DFT results

Cd₄SnGe₃As₈ (C2, monoclinic); vdW-DF-cx (remark: doubtful: it includes the strain energy of another functional's geometry); ΔE_mix vs. I4̄2d CdSnAs₂ and I4̄2d CdGeAs₂ 3.723 meV atom⁻¹
SrRu₂Ge₂ (Fddd, orthorhombic), (001) surface, 9.7 Å thin film; rMS-RPBEl; theoretical band gap 0.00 eV
Na₆LaLuAs₄ (C2/m, monoclinic); OFR2 (remark: doubtful: it includes the strain energy of another functional's geometry); formation energy -0.75 eV/atom
WMoSeTe₃, free-standing 2D crystal; hybrid DFT (HSE06); theoretical largest gap near E_F 1.567 eV; theoretical highest occupied to lowest unoccupied eigenvalue gap 1.567 eV
In₆Ga₂P₃As₅ (P1, triclinic), V_As[0] defect (site 2 of 5), 32-atom host supercell, chemical potentials taken from the elemental phases; DFT-PBEsol; defect formation enthalpy ΔH_f 2.18 eV
CaMgY₂ (P4mm, tetragonal), Y_Mg[0] defect, 32-atom host supercell, chemical potentials taken from the elemental phases; hybrid DFT (HSE06) (remark: doubtful: it includes the strain energy of another functional's geometry); defect formation enthalpy ΔH_f 0.72 eV
SnSi₃C₂Ge₂ (P3m1, trigonal), V_Sn[0] defect (site 2 of 2), 48-atom host supercell, chemical potentials taken from the elemental phases; DFT (r2SCAN); defect formation enthalpy ΔH_f 1.08 eV
SnGeS2Se2 (P3m1), P substituting for Se (next to 3 Ge), 1 in 8; GW (G0W0 from HSE06) (remark: doubtful); theoretical largest gap near E_F 0.588 eV; theoretical highest occupied to lowest unoccupied eigenvalue gap 0.588 eV
Li₄SeO₅ (C2/c, monoclinic), Nb_Se defect, on 1 of 4 sublattice sites; PBEsol+U (remark: doubtful: the moment doesn't fit the electron count, so bands are partly filled on this k-mesh); theoretical largest gap near E_F 2.803 eV; theoretical highest occupied to lowest unoccupied eigenvalue gap 0.000 eV
LiTaIrAl (F4̄3m, cubic); hybrid DFT (HSE06); theoretical largest gap near E_F 1.059 eV; theoretical highest occupied to lowest unoccupied eigenvalue gap 1.059 eV
BaMg2O3 (Immm), (100) surface, 3.5 Å film; DFT-PBEsol; E_vac − E_CBM 1.87 eV
Ba2AuAs (Immm); DFT (r2SCAN); polycrystalline shear modulus in the Voigt-Reuss-Hill approximation 22.55 GPa; polycrystalline Young's modulus (Hill) 56.79 GPa; ν (Hill average) 0.259; polycrystalline P-wave velocity 3.115 km/s; v_t (polycrystal) 1.776 km/s; θ_D from the mean sound velocity 185.6 K
Hf₂NiAsP (P6₃/mmc, hexagonal), Ag_Ni defect, on 1 of 6 sublattice sites; MACE-MPA-0 (machine-learned potential); energy of substitution 3.05 eV
SrPtZn (Pnma, orthorhombic), Cd_Zn defect, Cd doping level: 12.5%; DFT-PBEsol; average DOS within approximately ±0.4 eV of the Fermi level 0.332 states/eV per atom
delafossite LaCuO₂, Mo_La defect, on 1 of 13 sublattice sites; DFT-PBEsol; net μ_spin per cell 3 Bohr magnetons
CdAt₂ (R3̄m, rhombohedral), At_Cd[0] defect (site 1 of 2), 24-atom supercell; mBJ (remark: doubtful: the moment doesn't fit the electron count, so bands are partly filled on this k-mesh); net μ_spin per cell 1.444 Bohr magnetons; largest atomic spin magnetic moment 0.580 Bohr magnetons
Rb₂HOCl (P2₁/m, monoclinic), (100) surface, 12.5 Å thin film; DFT-PBEsol; IP 4.17 eV
YNi4ZnSn2 (R-3m); SevenNet-0 (machine-learned potential); minimum optical phonon frequency ω_min at the Γ point (imaginary modes negative) 58.40 1/cm
CaMg₅Sn₆ (C2/m, monoclinic), (010) surface, 21.5 Å thin film; MACE-MPA-0 (machine-learned potential) (remark: doubtful); specific surface energy 0.51 J/m²
UMoC₂ (Pnma, orthorhombic), (001) surface, 11.0 Å thin film; LDA+SOC; average DOS within approximately ±0.2 eV of the Fermi level 1.352 states/eV per atom
AuCuIn₂Sn₄ (P3m1, trigonal), Sn_Cu[0] defect, 32-atom supercell; DFT-PBEsol; average DOS within approximately ±0.4 eV of the Fermi level 0.418 states/eV per atom
YMn₇O₁₂ (Im3̄, cubic), V_O[0] defect, 40-atom supercell; DFT-PBEsol (remark: not the ground state); average DOS within approximately ±0.4 eV of the Fermi level 0.487 states/eV per atom; spin polarisation in the vicinity of the Fermi level -18.33 %; net μ_spin per cell 53.38 Bohr magnetons; largest atomic spin magnetic moment 3.725 Bohr magnetons
CoPdNiSi₆ (P3m1, trigonal), Pd_Ni[0] defect, 36-atom host supercell, chemical potentials taken from the elemental phases; DFT-PBEsol; defect formation enthalpy ΔH_f 0.60 eV
Ca₂TiVO₆ (C2/m, monoclinic); DFT (r2SCAN); lattice parameter along the a axis 9.236 Å; cell parameter along the b axis 5.403 Å; lattice constant c 5.411 Å